{"formula": "Ru(cod)(CO)3 adsorbed on Ru(0001)", "case": "cod: 1,5-cyclooctadiene", "xc": "detailed balance with unit sticking on RPBE//rev-vdW-DF2", "remark": "the same calculation in rev-vdW-DF2 missed its lab check on binding energies; a ligand is bound by another atom than usual", "log10(kd/s⁻¹) for desorption at 200 °C": 6.3, "log10(kd/s⁻¹) for desorption at 300 °C": 8.8, "log10(kd/s⁻¹) for desorption at 400 °C": 10.5}
{"formula": "CH₃CH₂CH₃ on Mo(321)", "xc": "detailed balance with unit sticking on r2SCAN+rVV10//rev-vdW-DF2", "remark": "the same calculation in rev-vdW-DF2 missed its lab check on binding energies", "log10(kd/s⁻¹) for desorption at 200 °C": 8.9, "log10(kd/s⁻¹) for desorption at 300 °C": 10.1, "log10(kd/s⁻¹) for desorption at 400 °C": 11.0}